First-principles data

* a-InGaZnO4 (cooling rate 270 K/ps), O atom (bonded to 2 In, 1 Ga and 1 Zn at 1.89 to 2.18 Å), pristine structure from quench run 2: r2SCAN with semicore states (remark: such values missed their lab check; a learned potential made the glass) ¹⁷O quadrupole coupling constant (C_Q) 2.41 MHz